With r2SCAN+rVV10, we obtain for the ZrSe3(001) (P2_1/m)/TaON(100) (P2_1/c) interface a work of separation of 0.317 J/m², a shortest distance across the interface of 2.99 Å and a dipole-induced potential shift at the interface of -0.334 eV.
Calculations on the SnSb2Te4(0001) (R-3m)/Ag2BaS2(0001) (P-3m1) interface with r2SCAN+rVV10 yield a work of separation of 0.534 J/m², a shortest distance across the interface of 2.84 Å and a dipole-induced potential shift at the interface of -0.448 eV.
With r2SCAN+rVV10, we obtain for the Bi4Se3(0001) (R-3m)/CdSnAs2(110) (I-42d) interface (remark: this method failed a lab check: work of separation) a work of separation of 0.354 J/m².
Calculations on the TaC(100) (Fm-3m)/YB2(10-11) (P6/mmm) interface, fit 2 with r2SCAN+rVV10 yield a work of separation of 2.35 J/m², a shortest distance across the interface of 1.64 Å and a Φ(TaC) − Φ(YB2) of 0.449 eV.
Calculations on the Pt(111) (Fm-3m)/Ta2AlC(0001) (P6_3/mmc) interface with r2SCAN+rVV10 yield a work of separation of 6.18 J/m², a shortest distance across the interface of 2.53 Å and a Φ(Pt) − Φ(Ta2AlC) of 0.645 eV.
Calculations on the Ru5Si3(100) (Pbam)/Ru(10-11) (P6_3/mmc) interface with r2SCAN+rVV10 yield a work of separation of 5.21 J/m², a shortest distance across the interface of 2.28 Å and a Φ(Ru5Si3) − Φ(Ru) of -0.432 eV.
Calculations on the BP(110) (F-43m)/Cu2SiSe3(010) (Cc) interface with r2SCAN+rVV10 yield a work of separation of 1.18 J/m², a shortest distance across the interface of 2.03 Å and a dipole-induced potential shift at the interface of 0.527 eV.
With r2SCAN+rVV10, we obtain for the SiSe2(110) (Ibam)/TaBO4(110) (I4_1/amd) interface a work of separation of 0.177 J/m², a shortest distance across the interface of 3.04 Å and a dipole-induced potential shift at the interface of -0.441 eV.
With r2SCAN+rVV10, we obtain for the MgBe2N2(10-11) (P-3m1)/NiO(100) (Fm-3m) interface a work of separation of 2.14 J/m², a shortest distance across the interface of 1.69 Å and a dipole-induced potential shift at the interface of -0.188 eV.
Calculations on the TiAl3(101) (I4/mmm)/Hf3Ge2(100) (P4/mbm) interface, fit 2 with r2SCAN+rVV10 yield a work of separation of 3.45 J/m², a shortest distance across the interface of 2.34 Å and a Φ(TiAl3) − Φ(Hf3Ge2) of 1.02 eV.
With r2SCAN+rVV10, we obtain for the CaAgAs(10-10) (P-62m)/RbLuSe2(0001) (R-3m) interface a work of separation of 0.826 J/m², a shortest distance across the interface of 3.12 Å and a dipole-induced potential shift at the interface of 2.33 eV.
Calculations on Pnma Ni2Si(001) on Pcca BiGaO3(001) with r2SCAN+rVV10 (remark: this method failed a lab check: work of separation) yield a work of separation of 1.77 J/m².
With r2SCAN+rVV10, we obtain for Fd-3m TiW(110) [bcc (110)] on Im-3m V(110) a work of separation of 5.12 J/m², a shortest distance across the interface of 2.47 Å and a Φ(TiW) − Φ(V) of -0.384 eV.
With r2SCAN+rVV10, we obtain for the PdCu3(110) (Pm-3m)/SiC(110) (F-43m) interface (remark: this method failed a lab check: work of separation) a work of separation of 2.80 J/m².
Calculations on the CaAg(010) (Cmcm)/Mg2Sn(111) (Fm-3m) interface with r2SCAN+rVV10 (remark: this method failed a lab check: work of separation) yield a work of separation of 1.10 J/m².
With r2SCAN+rVV10, we obtain for P-6m2 TaN(10-10) on I41/amd MoB(001) a work of separation of 2.32 J/m², a shortest distance across the interface of 1.48 Å and a Φ(TaN) − Φ(MoB) of 0.762 eV.
Calculations on the VB(010) (Cmcm)/TiN(100) (Fm-3m) interface with r2SCAN+rVV10 yield a work of separation of 6.02 J/m², a shortest distance across the interface of 1.96 Å and a Φ(VB) − Φ(TiN) of 1.17 eV.
Calculations on the TiN(100) (Fm-3m)/BN(110) (F-43m) interface with r2SCAN+rVV10 (remark: this method failed a lab check: work of separation) yield a work of separation of 0.628 J/m².
Calculations on Pm-3m SrZrO3(110) on F-43m InP(110) with r2SCAN+rVV10 yield a work of separation of 1.34 J/m², a shortest distance across the interface of 2.13 Å and a dipole-induced potential shift at the interface of -1.46 eV.
With r2SCAN+rVV10, we obtain for the BaTiO3(100) (P4mm)/GeTe(110) (Fm-3m) interface a work of separation of 0.630 J/m², a shortest distance across the interface of 1.88 Å and a dipole-induced potential shift at the interface of -0.513 eV.
With r2SCAN+rVV10, we obtain for the ZrO2(100) (P4_2/nmc)/RbLuO2(10-14) (R-3m) interface a work of separation of 1.80 J/m², a shortest distance across the interface of 2.09 Å and a dipole-induced potential shift at the interface of 1.93 eV.
With r2SCAN+rVV10, we obtain for the ZnTe(100) (F-43m)/La4O4Se3(100) (Amm2) interface a work of separation of 0.511 J/m², a shortest distance across the interface of 1.97 Å and a dipole-induced potential shift at the interface of 1.38 eV.
With r2SCAN+rVV10, we obtain for the YSi2(001) (I4_1/amd)/CaS(100) (Fm-3m) interface (remark: this method failed a lab check: work of separation) a work of separation of 0.591 J/m².
Calculations on the ZrC(100) (Fm-3m)/HfSe3(001) (P2_1/m) interface with r2SCAN+rVV10 (remark: this method failed a lab check: work of separation) yield a work of separation of 0.664 J/m².
With r2SCAN+rVV10, we obtain for Na(110) on YOF(0001) (rhombohedral oxyfluoride structure) (remark: this method failed a lab check: a work of adhesion's change between two substrates) a work of separation of 0.320 J/m², an adhesion energy W_ad (capped at twice the metal's surface energy) of 0.316 J/m² and a contact angle (CA) of 78.3 °.
With r2SCAN+rVV10, we obtain for the RbO(011) (Immm)/SnO2(100) (P4_2/mnm) interface a work of separation of 0.654 J/m², a shortest distance across the interface of 2.74 Å and a dipole-induced potential shift at the interface of -3.70 eV.
Calculations on the AlSb(110) (F-43m)/Ca3SnO(110) (Pm-3m) interface with r2SCAN+rVV10 yield a work of separation of 0.952 J/m², a shortest distance across the interface of 2.71 Å and a dipole-induced potential shift at the interface of 2.34 eV.
Calculations on the NaH(100) (Fm-3m)/BaS3(001) (P-42_1m) interface with r2SCAN+rVV10 yield a work of separation of 0.173 J/m², a shortest distance across the interface of 3.14 Å and a dipole-induced potential shift at the interface of -0.216 eV.
Calculations on the PrOI(001) (P4/nmm)/BaTiO3(100) (P4mm) interface, fit 2 with r2SCAN+rVV10 yield a work of separation of 0.299 J/m², a shortest distance across the interface of 3.27 Å and a dipole-induced potential shift at the interface of -0.187 eV.
With r2SCAN+rVV10, we obtain for Fdd2 Au2O3(110) on I4mm BaSrTi2O6(110) [perovskite (100)] a work of separation of 1.32 J/m², a shortest distance across the interface of 2.00 Å and a dipole-induced potential shift at the interface of 5.04 eV.
With r2SCAN+rVV10, we obtain for Zn(0001) on Hf-terminated SrHfO3(101) (remark: this method failed a lab check: a work of adhesion's change between two substrates) a work of separation of 0.850 J/m², an adhesion energy W_ad (capped at twice the metal's surface energy) of 0.851 J/m² and a contact angle (CA) of 61.7 °.
Calculations on the In(101) (I4/mmm)/CdS(110) (F-43m) interface with r2SCAN+rVV10 (remark: this method failed a lab check: work of separation) yield a work of separation of 0.579 J/m².